formula, space group, system, functional, remark, result
gas-phase dissociative ionization e⁻ + WO2Me2 → WO2Me + CH3⁺ + 2 e⁻, -, -, B2GP-PLYP-D3(BJ)//ωB97X-D3(BJ), not checked against measurements, thermochemical threshold at 0 K 13.34 eV
gaseous OsBr, -, name: osmium monobromide, PBE0-D3(BJ)//ωB97X-D3(BJ), "not checked against measurements; includes a large, rough spin-orbit shift", IE_v 8.32 eV; IP_ad 8.32 eV; EA_v 1.61 eV; EA_ad 1.80 eV
amorphous InGaZnO4 (cooled at 3 K/ps), -, "O atom (bonded to 2 Ga and 1 Zn; to 1 In, 2 Ga and 1 Zn without the defect; 2.52 Å from the defect) at an O vacancy (charge 0; the missing O was bonded to 3 Ga; nearest metals Ga at 1.7 Å, Ga at 1.9 Å, Ga at 2.4 Å, Ga at 2.8 Å and Zn at 3.3 Å)", r2SCAN, not checked against measurements; a learned potential made the glass; with the core hole its sign may differ, initial-state ΔBE(O 1s) vs. the O mean in the defect-free film 0.32 eV; initial-state oxygen 1s core-electron binding energy minus that of the same atom without the defect 0.40 eV
amorphous indium gallium zinc oxide with an atomic ratio of In:Ga:Zn = 1:3:2, -, "In atom (bonded to 5 O; 2.56 Å from the defect) at interstitial H (charge +1; as a hydroxyl; nearest metals Ga at 2.5 Å, In at 2.6 Å, Zn at 2.7 Å, Ga at 2.9 Å and Ga at 3.3 Å)", r2SCAN, "not checked against measurements; a learned potential made the glass; without the cell's charged background, about 0.2 eV higher per unit of positive charge; with the core hole its sign may differ", initial-state ΔBE(In 1s) vs. the In mean in the defect-free film 0.03 eV; initial-state indium 1s core-electron binding energy minus that of the same atom without the defect 0.42 eV
Cu(CF3C(O)CC(CF3)O)(cod) adsorbed on Cu(111), -, "cod: 1,5-cyclooctadiene", optB88-vdW//rev-vdW-DF2, "the same calculation in rev-vdW-DF2 missed its lab check; some starts fell apart, so it may be short-lived", "ΔEf (vs. Cu(s), CH4(g), H2O(g), HF(g), H2(g)) 16.79 eV"
orthorhombic CaAuIn2, Cmcm, "geometry optimized at the r²SCAN level, axis convention a < c < b", r2SCAN+SOC + Boltzmann transport with a constant mean free path, not checked against measurements, "[ρ(B) − ρ(0)]/ρ(0) (orbital, B ⊥ J, mean of three axes, Bλ = 100 T nm) 1.7 %; [ρ(B) − ρ(0)]/ρ(0) (orbital, B ⊥ J, mean of three axes, Bλ = 1000 T nm) 41 %; orbital LMR at B × MFP = 100 T nm (mean of three axes) 0.53 %; orbital LMR at B × MFP = 1000 T nm (mean of three axes) 12 %"
densified amorphous SiO2 network, -, "one Ne atom, at the bottleneck of one simulation cell, centered 1.93 Å from the nearest atom of the unperturbed glass, shortest guest–host contact Ne···O 2.20 Å", r2SCAN+rVV10, not checked against measurements; the glass is a bond-switching model, "ETS − E_gas for permeation (TS: highest point of the easiest path through the glass, gas: free-gas reference state) 1.14 eV; diffusion energy barrier ΔE_diff (top of the easiest pathway through the glass, with the lowest-energy site as zero) 1.23 eV; ZPE correction to the permeation barrier 0.04 eV"
Ni in place of one Si atom 0.6 Å below the Ni-terminated δ-Ni2Si(100) surface, -, axes b < a < c, r2SCAN+rVV10 on rescaled rev-vdW-DF2 geometries, the same calculation in rev-vdW-DF2 missed its lab check on pure metals; the clean slab may be magnetic, "E_sub (Ni replacing Si, vs. solid Si and FM solid Ni) 2.34 eV"
"Si(100)-(2×1), with one H on each dimer atom", -, "reaction Si-H* + Ru(cymene)(chd) → Si-Ru(cymene)(chd·H)* (Ru(cymene)(chd) = (1,3-cyclohexadiene)(p-cymene)ruthenium), 1.18 nm² cell, gas at 10 Pa", transition-state theory on optB88-vdW//r2SCAN+rVV10, r2SCAN+rVV10 missed its lab check on sticking probabilities; a lower path may exist; crowded by its periodic images; the saddle covers only part of the step; with estimated vibrations, "activation energy of the reaction from the adsorbed state, from the local Arrhenius slope at 250 °C 1.38 eV; decadic logarithm of the rate coefficient in s⁻¹ for reaction out of the adsorbed state at 250 °C 0.1; log10 of the site-normalized forward reaction rate in s⁻¹ at 250 °C, treating the reaction as irreversible -5.2"
"interstitial oxygen impurity in an asymmetric Σ75 coincidence boundary of fcc iridium, (3 -4 0)/(2 -11 10), 52.2°", -, "rank 16 among 132 sites, lowest MLIP energy first, solute density 0.9 nm⁻²", PBEsol, not checked against measurements, solute energy relative to that at its most favourable site in bulk Ir (negative values indicate a segregation tendency) -1.57 eV
gaseous MgBr(NH2), -, name: amidobromomagnesium, ωB97M-V//ωB97X-D3(BJ), -, Mg 3s character of the excess-electron orbital in the relaxed anion 59 %; Br 4p character of the excess-electron orbital in the relaxed anion 6 %; portion of the geometry-optimised anion's extra-electron orbital falling outside the shells occupied in the free atoms 27 %; RMS radius of the excess-electron orbital in the relaxed anion 2.5 Å
reaction Ni(tmeda)Cl2* → Ni(CH3N(CH3)CH2CHN(CH3)CH3)Cl2* + H* on Si-terminated NiSi2(111), -, tmeda: tetramethylethylenediamine, RPBE//rev-vdW-DF2, "may be bound too weakly, as this method favours another spin; a much lower path may exist; it probably has a faster way to split", activation energy from the adsorbed reactant 2.22 eV; saddle-point energy with respect to the gaseous reactant 2.01 eV
C interstitial at SiO2/4H-SiC interfaces on the two polar faces, -, "0.9 Å deep in a-SiO2 on C-face 4H-SiC (000-1), interface 2, bonded to 2 O and 1 Si in charge state +1, to 2 O and 2 Si in charge state -2", HISS, one site in one model; one charge is only metastable; includes a wider rearrangement of the stack; the defect moves or rebonds away from this site; not converged with the cell's size; its depth differs with its charge; the same calculation in HSE06 missed its lab check, Fermi level above the 4H-SiC VBM at which charge states -1 and -2 have equal formation energy 4.45 eV
"otherwise clean Ge(001)-2×1, strained by −1.5% in its plane", -, "reaction H* + H* → H2(g) (recombinative desorption) at neighbouring atoms of two dimers in one row (Ge-H and Ge-H), 2.48 nm² cell", r2SCAN+rVV10, -, TS distance between the two H atoms that become bonded 1.05 Å; TS bond length of the shorter of the two Ge–H bonds that are cleaved 1.81 Å; TS bond length of the longer of the two Ge–H bonds that are cleaved 1.83 Å; lower bound on the imaginary mode frequency at the first-order saddle point 975 cm-1
Mo(110) (bare) against a-Si3N4 terminated by NH2 at 4.3 per nm² and NH at 4.3 per nm², -, "initial uptake of bis(tert-butylimido)bis(dimethylamido)molybdenum after the inhibitor aniline (100 Pa; a layer with a one-molecule gap in each cell wherever it stays), precursor pressure of 10 Pa", transition-state theory on r2SCAN+rVV10 (no better than guessing on published processes), "this method missed its lab check on sticking probabilities; first steps on ideal surfaces, not a film's selectivity; one patch of a glass that a learned potential made; the limits are for a further step that takes 1 s or no time; the slab has a lower form; this approach missed its lab check on selectivity; uptake on Mo(110) is rough", "lower bound on log10(r_uptake on Mo(110) / r_uptake on Si3N4) at 150 °C 2.4; lower bound on log10(r_uptake on Mo(110) / r_uptake on Si3N4) at 250 °C -0.8; lower bound on log10(r_uptake on Mo(110) / r_uptake on Si3N4) at 350 °C -3.0; upper bound on log10 of the uptake-rate ratio, Mo(110) to Si3N4, at 150 °C 4.6; upper bound on log10 of the uptake-rate ratio, Mo(110) to Si3N4, at 250 °C 4.5; upper bound on log10 of the uptake-rate ratio, Mo(110) to Si3N4, at 350 °C 3.6"
amorphous indium gallium zinc oxide with an atomic ratio of In:Ga:Zn = 3:1:2, -, "Ga atom (bonded to 4 O; 3.51 Å from the defect) at an O vacancy holding one H (charge +1; as H on metal; the missing O was bonded to 1 In and 3 Zn; nearest metals Zn at 2.0 Å, In at 2.1 Å, Zn at 2.4 Å, Zn at 2.5 Å and Zn at 3.4 Å)", HSE06 on r2SCAN geometries, such values missed their lab check; a learned potential made the glass, ⁷¹Ga QCC (C_Q) 14.4 MHz
"a-Si2N2O (NH2: 1.7 nm⁻², OH: 3.4 nm⁻², NH: 3.4 nm⁻²)", -, "PCl3 adsorbed, surface cell area 1.18 nm²", rev-vdW-DF2//r2SCAN+rVV10, not checked against measurements; one patch of a glass that a learned potential made; the slab has a lower form, "adsorption energy for molecular (undissociated) adsorption, negative if favourable -0.51 eV"
W(110) surface covered by half a monolayer of oxygen on triply coordinated sites in a (2×1) pattern, -, "aniline adsorbed, surface cell area 1.13 nm²", r2SCAN+rVV10, not checked against measurements, "adsorption energy for molecular (undissociated) adsorption, negative if favourable -1.35 eV"
beta-Si3N4, -, "H_i-Mg_Si associate, charge 0, spin 1/2, about Cs symmetry, nucleus: N with 3 Si at 1.74 to 1.77 Å, 2.83 Å from the atom with the most spin, mean of 2 alike", HSE06, -, ¹⁴N isotropic hyperfine coupling constant 6.37 MHz; dipolar hyperfine coupling T of ¹⁴N (A∥ = A_iso + 2T) 5.12 MHz; ¹⁴N nuclear quadrupole coupling constant -1.45 MHz; η_EFG 0.04; spin density integrated over the atom's Voronoi cell 0.089 electrons; Ns↑ − Ns↓ in the atom's PAW sphere 0.003 electrons
w-AlN, -, La_Al, DD-RSH-CAM, less sure for a partly filled d or f shell, (2+/+) defect level above the top of the valence band 0.52 eV; (2+/+) defect level below the bottom of the conduction band 5.88 eV; (+/0) defect level above the top of the valence band 1.21 eV; (+/0) defect level below the bottom of the conduction band 5.19 eV
amorphous silicon oxycarbide with 9% C and no H (modelled as Si42C10O64), -, "one CO2 molecule, at one cell's bottleneck, centred 2.83 Å from the nearest atom of the undisturbed glass, closest contact C to O 2.84 Å, at the transition state", r2SCAN+rVV10, "the glass is a bond-switching model; for the intact gas, which may also react with the glass; one of the path's saddles is unconfirmed, so the barrier may be too low", "highest harmonic vibrational wavenumber of the guest in the rigid glass 2410 cm-1; 2nd highest harmonic vibrational wavenumber of the guest in the rigid glass 1350 cm-1; 3rd largest harmonic wavenumber of the guest species with the host immobilized 640 cm-1; ω_harm of the guest (4th highest mode, fixed host) 640 cm-1; ω_harm of the guest (5th highest mode, fixed host) 140 cm-1; ω_harm of the guest (6th highest mode, fixed host) 90 cm-1"
C, Fd-3m, "Pd migration by the interstitial mechanism, path: the lowest for long-range travel, charge 0", HSE06, the same calculation in r2SCAN missed its lab check, "volume of migration, defined as +∂Em/∂p 0.1 Å^3; rate of change of the diffusion barrier with equibiaxial tensile strain in the (001) plane, lowest value over orientations -24 meV/%; rate of change of the diffusion barrier with equibiaxial tensile strain in the (001) plane, highest value over orientations 7 meV/%; minimum strain derivative of the migration barrier over orientations, uniaxial stress along [110] (tensile strain positive) -380 meV/%; max. dE_m/dε over orientations (uniaxial stress ∥ [110], tensile ε > 0) 383 meV/%"
polar Pca2₁ phase of ZrO2 with 12.5 cat.% Lu and 12.5 cat.% Nb, -, "0 GPa, one Zr24Lu4Nb4O64 quasirandom supercell, spatially uniform +P to −P switching, cross-plane oxygen motion through Pbcm", LDA, not checked against measurements, "switching barrier Eb 125.1 meV per formula unit; ΔE(reversed − initial), same dopant site occupancy -0.1 meV per formula unit; c-axis spontaneous polarization, half the polarization change on switching 65.6 μC cm⁻²"
AbA BcB AbA polytype of 3-layer MoSe2, -, "stacking listed bottom to top, anions in uppercase, symmetric dual-gate doping, electronic temperature 300 K, fixed atomic positions", LDA, not checked against measurements, fraction of carriers in layer 1 from the bottom at a hole density of 3×10¹³ cm⁻² 0.21; fraction of carriers in layer 2 from the bottom at a hole density of 3×10¹³ cm⁻² 0.58; fraction of carriers in layer 3 from the bottom at a hole density of 3×10¹³ cm⁻² 0.21; fraction of carriers in layer 1 from the bottom at a hole density of 1×10¹³ cm⁻² 0.20; fraction of carriers in layer 2 from the bottom at a hole density of 1×10¹³ cm⁻² 0.60; fraction of carriers in layer 3 from the bottom at a hole density of 1×10¹³ cm⁻² 0.20